Task: estimate the r2SCAN, with independent particles result for PtIrO2 in #166 (gap: HSE06).
Answer: absorber thickness for OD = 3 at λ = 193 nm 219 nm, film RI at 193 nm 1.59 and extinction coefficient κ of the film at a wavelength of 193 nm 0.49